With r2SCAN+rVV10, we obtain for a loss peak (mostly the Si-H stretch of SiH bonded to three Si) in the infrared difference spectrum (after less before, reacting groups only, field normal to the surface, 20 cm-1 line width) of the step SiH3CH3(g) → SiH2CH3* + H* (at two bonded surface atoms (bare Si and bare Si)) on otherwise H-terminated Si(110) (1.3 nm² cell) (remark: not checked against measurements; the product may have lower forms) an infrared intensity lost (per cell, as that of one line of the same height) of 5.4 km/mol.

With r2SCAN+rVV10, we obtain for a loss peak (mostly the O-H stretch of hydrogen-bonded OH bonded to Si) in the infrared difference spectrum (after less before, reacting groups only, field normal to the surface, 20 cm-1 line width) of the step O-HfCl2(OH)* + H2O → O-HfCl(OH)2* + HCl (earlier: HfCl4 binds at O-H and loses Cl as HCl, then H2O replaces the grafted group's Cl with OH, releasing HCl) on low-cristobalite SiO2(101) (single-silanol coverage: 4.9 nm⁻²) (1.6 nm² cell) (remark: not checked against measurements; the product may have lower forms) an infrared intensity lost (per cell, as that of one line of the same height) of 270 km/mol.

Calculations on a loss peak (mostly the C-C stretch of CH3 bonded to C) in the infrared difference spectrum (after less before, reacting groups only, field normal to the surface, 20 cm-1 line width) of the step O-SiH2(NHtBu)* + H2O → O-SiH2(OH)* + tBuNH2 (earlier: SiH2(NHtBu)2 binds at O-H and loses NHtBu as tBuNH2) on OH-terminated amorphous InGaZnO4 (6.9 OH nm⁻²) (1.2 nm² cell) with r2SCAN+rVV10 (remark: not checked against measurements; one small patch, and a learned potential made the glass; the product may have lower forms) yield an infrared intensity lost (per cell, as that of one line of the same height) of 21 km/mol.